At the PBEsol level, trigonal Al2AsSb (No. 156) shows a bulk modulus B_0 of 61 GPa.

According to AM05, β-Ge3N4 (P63/m) has a calculated lowest direct bandgap of 1.786 eV.

At the PBE level, a (0001)-oriented slab of Mg2CaSb2 (about 8 Å thick, with Zn for the outermost Mg) shows an IP of 5.10 eV.

According to PBEsol, the (100) surface of CeZnSbO (P4/nmm) (4.1 Å film) has a net spin moment of 0.27 μB per atom.